Calculated properties

Task: estimate the transition-state theory on rev-vdW-DF2//r2SCAN+rVV10 (no better than guessing on published processes) result for the initial uptake of WF6 after the inhibitor acetylacetone (enol) (100 Pa; a layer with a one-molecule gap in each cell wherever it stays) on uncovered TiN(100) compared with amorphous SiO₂ having an OH density of 4.1 nm⁻² (precursor at 10 Pa) (remark: this method missed its lab check on sticking probabilities; first steps on ideal surfaces, not a film's selectivity; one patch of a glass that a learned potential made; the slab has a lower form; this approach missed its lab check on selectivity; uptake on TiN(100) is rough).
Answer: log₁₀(r(TiN(100))/r(SiO₂)), T = 250 °C 7.0, log₁₀(r(TiN(100))/r(SiO₂)), T = 400 °C 6.0 and log₁₀(r(TiN(100))/r(SiO₂)), T = 550 °C 5.2